Simulation summary

crystal	system	functional	remark	result
N adatom on the Ir(111) surface with an initial CH areal density of 7.8 nm⁻²	simulation cell of 1.03 nm² in the surface plane	optB88-vdW//rev-vdW-DF2	the same calculation in rev-vdW-DF2 missed its lab check on clean surfaces	formation energy relative to NH3(g) and H2(g) 1.21 eV; coverage-induced change in adsorption energy from the clean surface (positive if weaker) 0.70 eV
the reaction Ni(dmap)2* + O* → Ni(CH3N(CH3)CH2C(CH3)O)(dmap)* + OH* on Ni(111)	dmap: 1-dimethylamino-2-propoxide	rev-vdW-DF2	this method puts whole depositions too far uphill	ΔE of reaction with adsorbates at infinite separation 0.02 eV
gas-phase dissociative ionization e⁻ + MeN=CH2 → H2CN⁺ (rearranged) + CH3 + 2 e⁻	parent molecule: N-methylmethanimine	PBE0-D3(BJ)//ωB97X-D3(BJ)	-	thermodynamic threshold energy at 0 K 10.60 eV
a-Al2O3 with a surface OH coverage of 7.2 per nm²	reaction SiPh(OMe)3 → SiPh(OMe)2* + OMe* (SiPh(OMe)3 = trimethoxy(phenyl)silane), lateral cell area: 2.22 nm²	ωB97M-V//r²SCAN+rVV10	r2SCAN+rVV10 missed its lab check on barriers; one patch of a glass that a learned potential made; the slab has a lower form	activation barrier from the adsorbed state 1.18 eV; TS energy relative to separated reactants -0.60 eV
process CHF2CHF(g) + e⁻ → CHF2CH(g) + F⁺(g) + 2e⁻	parent molecule: 1,2,2-trifluoroethyl radical	CCSD(T)//ωB97X-D3(BJ)	not checked against measurements	thermodynamic threshold energy at 0 K 22.46 eV
fluorine-passivated β-Ga2O3(010) with 11.6 fluorine atoms per nm²	reaction Ga* + 3 F* + 2 HCOOH(g) → Ga vacancy + GaF(HCOO)2(g) + 2 HF(g) at a top Ga atom (originally bonded to 3 F and 2 O), lateral cell area of 1.37 nm²	RPBE//r²SCAN+rVV10	r2SCAN+rVV10 missed its lab check on which materials etch; the surface is metastable, as it has a lower form	overall reaction energy, normalized per atom removed 1.99 eV
amorphous SiO2 with 4.1 OH per nm²	reaction O-[C2H6ClSi]* + MoO2Cl2 → O-MoOCl2(O[C2H6ClSi])* at a full inhibitor layer of dichlorodimethylsilane (bound by SiMe2Cl2 + H* → SiC2H6Cl* + HCl; 2.8 per nm²), 1.45 nm² cell, gas at 10 Pa	transition-state theory on r²SCAN+rVV10	not checked against measurements; one patch of a glass that a learned potential made; the slab has a lower form; with estimated vibrations	log10 of the frequency factor for reaction of the adsorbed molecule in s⁻¹ at 400 °C 11.8; decadic logarithm of the rate coefficient in s⁻¹ for reaction out of the adsorbed state at 400 °C 0.6
an isolated pair of neutral Ti and Kr atoms	lowest electronic state found, spin-unrestricted	scalar-relativistic MP2	unlike r2SCAN's	net unpaired electron count at an internuclear distance of 2.4 Å 2; net unpaired electron count at an internuclear distance of 2.6 Å 2; net unpaired electron count at an internuclear distance of 2.8 Å 2; net unpaired electron count at an internuclear distance of 3 Å 2
cleavage of hydrogen from surface-bound SiHCl, with SiCl and H both staying adsorbed, on NiSi2(111) terminated by silicon	-	rev-vdW-DF2	-	Si-H bond length in the transition state (breaking bond) 1.93 Å; magnitude of the TS imaginary frequency with the slab atoms held fixed 695 cm-1; q_ads(TS), net Bader charge -0.25 e; ZPE difference between transition state and initial state -0.09 eV
amorphous multicomponent oxide with In, Ga and Zn cations in a mole ratio of 1:3:2	Ga atom (bonded to 5 O; to 4 O without the defect; 3.78 Å from the defect) at interstitial H (charge -1; as H on metal; nearest metals Zn at 1.7 Å, Zn at 1.7 Å, Zn at 2.4 Å, Zn at 3.1 Å and In at 3.1 Å)	LAK on r²SCAN geometries	such values missed their lab check; a learned potential made the glass; usually not the lowest form at this charge	C_Q (e²qQ/h) of ⁷¹Ga 9.7 MHz
one Sb atom on free-standing monolayer h-BN with a Stone-Wales defect	where it lands from above	r²SCAN+rVV10	the atom heals the defect	Bader charge on the Sb atom 0.02 e; Hirshfeld magnetic moment of Sb 0.86 μB; total spin magnetic moment 1 μB; minimum Sb–N distance 2.38 Å
am-InGaZnO4	O atom (neighbours Ga at 1.85 Å (which has 3 O), Zn at 1.93 Å (4 O), In at 2.09 Å (6 O); 3.51 Å from the defect) at an O vacancy (charge +1; the missing O was bonded to 1 In, 1 Ga and 1 Zn; nearest metals Zn at 1.9 Å, Ga at 2.0 Å, In at 2.6 Å, Ga at 2.6 Å and In at 2.9 Å)	HSE06 on r²SCAN geometries	not checked against measurements; a learned potential made the glass; it may ionize in a larger cell; this form is never the stable one in HSE06	¹⁷O Fermi contact term -23.6 MHz; ¹⁷O hyperfine tensor eigenvalue closest to zero -12.0 MHz; ¹⁷O hyperfine coupling A_yy (intermediate-magnitude principal value) -12.5 MHz; largest-magnitude principal value of the ¹⁷O hyperfine tensor -46.4 MHz
zinc-blende SiC	Mg at the C position, q = +4, Mg relaxed off-site to a vacancy–interstitial-like geometry, no electron–phonon scattering, defect density 1e20 cm⁻³	r²SCAN + T-matrix and Boltzmann transport	this method missed its lab check on dopants that give free carriers	mean inverse phonon lifetime at 2 THz from the defect mass difference alone 0.013 ns⁻¹; mean inverse phonon lifetime at 3 THz from the defect mass difference alone 0.070 ns⁻¹; mean inverse phonon lifetime at 4 THz from the defect mass difference alone 0.25 ns⁻¹; mean inverse phonon lifetime at 6 THz from the defect mass difference alone 1.7 ns⁻¹; mean inverse phonon lifetime at 8 THz from the defect mass difference alone 8.9 ns⁻¹; mean inverse phonon lifetime at 12 THz from the defect mass difference alone 7.6 ns⁻¹
interstitial C at the Σ7 (321)[-111] symmetric tilt grain boundary in CsCl-type NiAl	segregant areal density 1.09 nm^-2	DFT (r2SCAN)	-	shortest C–Ni interatomic distance 1.96 Å; shortest C–Al interatomic distance 2.15 Å; Bader charge of the C solute -2.12 e; extra boundary-normal displacement of the grains compared with the clean boundary (positive = expansion) 0.03 Å
outward diffusion of F at the Al-terminated θ-CuAl2(001) surface	1.4 F atoms/nm², from its most stable site 2.15 to 4.3 Å deep to that up to 2.15 Å deep	rev-vdW-DF2	not checked against measurements; a site at another depth inside the film is more stable; only for the fall into a nearer minimum, so the whole way out may be far slower	frequency prefactor evaluated at 300 °C 4.2e+12 s⁻¹
bare TiN(100)	reaction RuO4 → RuO3* + O* at a full inhibitor layer of butanethiol (bound by BuSH → C4H9S* + ½ H2; 5.6 per nm²), 1.78 nm² cell	rev-vdW-DF2//r²SCAN+rVV10	not checked against measurements; a surface atom is drawn up, over an unknown barrier; from a constrained structure, not a true saddle; other bonds change too; the inhibitors move aside, over an unknown barrier; the reference layer relaxed to a lower form; the top may be a constrained point on the way into the layer	TS energy relative to separated reactants 1.06 eV; change in transition-state energy on inhibition, inhibited minus uninhibited, most favourable site on each surface 6.67 eV